Simulation summary

AM05 run on CoNiAuAgSn4 (Cm) (remark: doubtful: it includes the strain energy of another functional's geometry) finished: alloy formation enthalpy from the C2/m parent compounds Ni2AuAgSn4 and Co2AuAgSn4 = 1.718 meV atom⁻¹